Compound	System	Method	Remark	Overall free-energy barrier ΔG‡ (25 °C, largest climb from the reactants or any earlier minimum) [kJ/mol]	log10 of the pseudo-first-order Eyring rate constant per bond in s⁻¹ at 25 °C and 1 mol/L etchant
the aqueous cleavage of the Ti-N bond of Ti(OOH)(OH)2-NHTi(OH)3 (a cluster model of titanium nitride in peroxide) by HO2⁻ (keeping its O-O bond)	3 further explicit waters, etchant at 1 mol/L, a path on which the metal first binds the new group	ωB97M-V/SMD//B3LYP-D4	this method missed its lab check; the metal has fewer neighbors than in many solids, so may react far more easily than its film; the metal may hold too few waters; ωB97M-V's barriers on metals are below measured ones; forms with a further bridge, which can be much lower, were left out	35.7	6.5